{"formula": "P41212 SiO2(001) on P2/c GdTaO4(11-1)", "xc": "r2SCAN+rVV10 with HSE06 band edges", "remark": "4f levels left out", "valence offset (film less substrate) [eV]": -0.385, "conduction offset (film less substrate) [eV]": 1.57}
{"formula": "film of cubic CdSe(110) on monoclinic SrBiO3(010), coincidence cell 2", "xc": "r2SCAN+rVV10 with HSE06 band edges", "valence offset (film less substrate) [eV]": 0.626, "conduction offset (film less substrate) [eV]": 0.926}
{"formula": "film of hexagonal GaS(0001) on cubic ZrO2(111), coincidence cell 2", "xc": "r2SCAN+rVV10 with HSE06 band edges", "valence offset (film less substrate) [eV]": 1.83, "conduction offset (film less substrate) [eV]": -0.887}
{"formula": "film of cubic Ar(100) on orthorhombic Rb2PtS2(001)", "xc": "r2SCAN+rVV10 with HSE06 band edges", "valence offset (film less substrate) [eV]": -8.54, "conduction offset (film less substrate) [eV]": -0.541}